Simulation summary

Fr4MnCl6 (space group R-3c), (11-20) surface, no spin; r2SCAN+U+rVV10; surface energy γ: 0.22 J/m2
zinc-blende BrLi(331) surface; r2SCAN meta-GGA; surface energy γ: 0.33 J/m2
Ti2C (space group Pn-3m), (310) surface; r2SCAN meta-GGA (remark: perhaps lowered by a distortion); surface energy γ: 0.10 J/m2
Fe₃Pd₁₅Th₂(001) surface (space group P4/mmm); r2SCAN meta-GGA; surface energy γ: 1.65 J/m2
MnPd (space group P21/c), (001) surface; r2SCAN meta-GGA; surface energy γ: 1.63 J/m2
AgAlO₂(101) surface (space group I4̄2d); r2SCAN meta-GGA; surface energy γ: 1.26 J/m2
HoPtAu (space group P-62m), (11-21) surface; r2SCAN meta-GGA; surface energy γ: 1.15 J/m2
BaCoPd4 (space group P-6m2), (21-30) surface; DFT (PBEsol); surface energy γ: 1.32 J/m2
B₄C(201) surface (space group Cm); r2SCAN meta-GGA (remark: may be polar); surface energy γ: 3.62 J/m2
Co6PdPt (space group Fm-3m), (331) surface; DFT (PBEsol); surface energy γ: 2.51 J/m2
Ag₃CuSTe(001) surface (space group P2₁); r2SCAN+rVV10 (remark: may be polar); surface energy γ: 0.43 J/m2
Fe₂S₈SiZn₃(101) surface (space group P4̄); r2SCAN meta-GGA; surface energy γ: 0.64 J/m2